{"compound": "RuPd3Si4", "space_group": "Pm", "method": "PET-MAD-S 1.6 (machine-learned potential)", "mean atomic volume [Å³ per atom]": 14.3}
{"compound": "MgHfN2", "space_group": "R-3m", "system": "(10-10) slab, 5.5 Å film", "method": "MACE-MPA-0+D3(BJ) (machine-learned potential)", "E_surf [J m⁻²]": 3.58}
{"compound": "Zr4N5", "space_group": "C2/m", "system": "neutral zirconium vacancy (V_Zr) (site 1 of 2), 27-atom cell", "method": "r²SCAN", "near-Fermi-level density of states (DOS, window half-width ≈ 0.4 eV) [states/eV per atom]": 0.355}
{"compound": "Ba4PI5", "space_group": "C2/m", "system": "(100) surface, 10.1 Å film", "method": "HSE", "calculated bandgap energy [eV]": 2.56}
{"compound": "Nb2Pt", "space_group": "P4/nmm", "method": "vdW-DF3-opt2", "calculated bandgap energy [eV]": 0.00, "measured": "Nb2Pt (P42/mnm): band gap 0 eV (a metal, no gap)"}
{"compound": "cubic CaZrF6", "space_group": "Fm-3m", "method": "r2SCAN+D3(BJ)", "ΔE_f [eV/atom]": -4.11}
{"compound": "InAl4P5", "space_group": "I-4", "system": "(100) slab, 4.4 Å film", "method": "rMS-RPBEl", "remark": "doubtful: it includes the strain energy of another functional's geometry", "E_surf [J m⁻²]": 1.10}
{"compound": "Ca2PdAu", "space_group": "Fm-3m", "system": "(110) slab, 12.5 Å film", "method": "HISS+SOC", "remark": "doubtful: it includes the strain energy of another functional's geometry", "E_surf [J m⁻²]": 0.67}
{"compound": "Cu4In3AlO8", "space_group": "C2/m", "system": "neutral oxygen self-interstitial (O_i), 32-atom cell", "method": "HSE", "remark": "doubtful", "calculated largest E_g near the Fermi energy [eV]": 0.840}
{"compound": "W2SeTe3", "space_group": "P2/m", "system": "freestanding sheet, 4 layers", "method": "rev-vdW-DF2", "E_vac − E_VBM [eV]": 4.48}
{"compound": "Hf4NbC2N3", "space_group": "Cm", "method": "HSE", "near-Fermi-level density of states (DOS, window half-width ≈ 0.2 eV) [states/eV per atom]": 0.231}
{"compound": "TiV3N", "space_group": "P4/mmm", "method": "GGA-PBEsol", "calculated bandgap energy [eV]": 0.00}